Computed values

DFT (LDA) run on SrRh6As4 (P-6m2) finished: mass per unit volume = 9.98 g/cm³, electronic density of states at the Fermi level N(EF) = 0.48 per eV per atom